Simulation summary

r²SCAN with spin–orbit coupling run on SrMg3Cl8 (R-3m) finished: valence-band spin splitting Δv = 0.00 meV, linear-in-k valence-band spin-splitting parameter = 0.00 eV Å, spin-splitting energy ΔE (CB) = 0.00 meV, spin-splitting coefficient αCB = 0.00 eV Å